## Y₄AsBiSb₂ (Cmmm)
HSE06 results
mean density of states in a window of roughly ±0.2 eV centred on E_F: 0.093 states/eV per atom

## BaWAs₃ (C2/m), pressure: 3 GPa
LDA results
mean density of states in a window of roughly ±0.2 eV centred on E_F: 0.355 states/eV per atom

## Pt₃Rh (Pm3̄m), pressure: 2 GPa
vdW-DF-C09 results
mean density of states in a window of roughly ±0.2 eV centred on E_F: 1.801 states/eV per atom

## FePdCu₂ (P4mm), uniaxially strained by +2% along [100]
MGGAC results
mean density of states in a window of roughly ±0.2 eV centred on E_F: 0.515 states/eV per atom
mean Fermi speed: 4.733 10⁵ m/s
spin polarization P close to the Fermi level: -47.50 %
largest single-site spin moment (m_max): 3.204 μ_B

## InGaAsSb (P4mm), +1.5% (001) biaxial strain
HSE06 results
mean density of states in a window of roughly ±0.2 eV centred on E_F: 0.322 states/eV per atom
mean Fermi speed: 8.958 10⁵ m/s
elastic strain energy: 3.545 meV atom⁻¹
average in-plane normal stress (+ tensile, − compressive): 1.274 GPa

## TiNiCo₅ (P4/mmm)
BEEF-vdW results
mean density of states in a window of roughly ±0.2 eV centred on E_F: 1.314 states/eV per atom
spin polarization P close to the Fermi level: -71.29 %
largest single-site spin moment (m_max): 1.630 μ_B

## cubic Laves phase TiCr₂, -1.5% (001) biaxial strain
r²SCAN results
mean density of states in a window of roughly ±0.2 eV centred on E_F: 0.482 states/eV per atom
elastic strain energy: 5.695 meV atom⁻¹
average in-plane normal stress (+ tensile, − compressive): -4.659 GPa

## SnMoS₃Te (P3m1)
rVV10 results
remark: doubtful
mean density of states in a window of roughly ±0.2 eV centred on E_F: 0.366 states/eV per atom

## β-WB (Cmcm), +1% uniaxial strain along [001], other dimensions held
r²SCAN results
mean density of states in a window of roughly ±0.2 eV centred on E_F: 0.369 states/eV per atom
mean Fermi speed: 7.005 10⁵ m/s
elastic strain energy: 1.782 meV atom⁻¹
uniaxial tensile stress (negative in compression): 5.582 GPa

## Nb₃Se₂ (I4/mmm)
rVV10 results
mean density of states in a window of roughly ±0.2 eV centred on E_F: 0.459 states/eV per atom
arithmetic mean of the Voigt and Reuss shear moduli: 38.19 GPa
VRH-averaged elastic modulus E: 97.14 GPa
elastic tensor component C11: 256.6 GPa
elastic tensor component C12: 80.26 GPa
elastic tensor component C13: 17.03 GPa

## Ba2CuIn (Fm-3m)
PBEsol results
mean density of states in a window of roughly ±0.2 eV centred on E_F: 0.857 states/eV per atom
mean Fermi speed: 4.110 10⁵ m/s
arithmetic mean of the Voigt and Reuss shear moduli: 10.81 GPa
VRH-averaged elastic modulus E: 28.59 GPa
elastic tensor component C11: 34.88 GPa
elastic tensor component C12: 22.88 GPa

## MgZnSSe (P4/mmm)
MS-B86bl results
mean density of states in a window of roughly ±0.2 eV centred on E_F: 0.098 states/eV per atom

## Ti₃Cr₂ (R3̄m), cell parameters taken from Ti₃Mo₂
r²SCAN results
mean density of states in a window of roughly ±0.2 eV centred on E_F: 0.782 states/eV per atom

## CaSn₂Sb (P4/mmm), -3% (001) biaxial strain
r²SCAN results
mean density of states in a window of roughly ±0.2 eV centred on E_F: 0.490 states/eV per atom
average in-plane normal stress (+ tensile, − compressive): -1.798 GPa

## LaNiSi₂ (R3̄m)
HISS results
mean density of states in a window of roughly ±0.2 eV centred on E_F: 0.291 states/eV per atom
mean Fermi speed: 7.205 10⁵ m/s

## NaZr₂AsTe₂ (R3̄m)
HISS results
mean density of states in a window of roughly ±0.2 eV centred on E_F: 0.226 states/eV per atom

## HfNi₂Si₂ (I4/mmm)
r²SCAN results
mean density of states in a window of roughly ±0.2 eV centred on E_F: 0.494 states/eV per atom
ħω_p (directional average): 5.502 eV
ħω_p,ab: 4.776 eV
unscreened plasma frequency along c: 6.722 eV
bulk resistivity × MFP, directional mean: 9.723 10⁻¹⁶ Ω m²
ρ_0λ within the basal plane: 11.91 10⁻¹⁶ Ω m²

## MgGa₂Ge (P4/mmm)
MS-B86bl results
mean density of states in a window of roughly ±0.2 eV centred on E_F: 0.418 states/eV per atom

## Sc₃Se₂S₂ (C2/m), +1% (001) biaxial strain
r2SCAN+SOC results
mean density of states in a window of roughly ±0.2 eV centred on E_F: 0.301 states/eV per atom

## AgCu₂Al (Ama2)
PBEsol results
mean density of states in a window of roughly ±0.2 eV centred on E_F: 0.307 states/eV per atom

## CaPtN (P4₂/mmc), +4.5% (110) biaxial strain
r²SCAN results
mean density of states in a window of roughly ±0.2 eV centred on E_F: 0.282 states/eV per atom
elastic strain energy: 21.85 meV atom⁻¹
average in-plane normal stress (+ tensile, − compressive): 4.385 GPa

## Hf₃BN₂ (Immm)
TM results
mean density of states in a window of roughly ±0.2 eV centred on E_F: 0.226 states/eV per atom

## Cu2AgZn (P4/mmm), on the lattice of Pd2AgZn
HSE06 results
mean density of states in a window of roughly ±0.2 eV centred on E_F: 0.280 states/eV per atom
mean Fermi speed: 10.93 10⁵ m/s

## CaAlF₆ (Fm3̄m), uniaxially strained by +0.75% along [111]
r²SCAN results
mean density of states in a window of roughly ±0.2 eV centred on E_F: 1.405 states/eV per atom
elastic strain energy: 0.058 meV atom⁻¹
uniaxial tensile stress (negative in compression): 0.147 GPa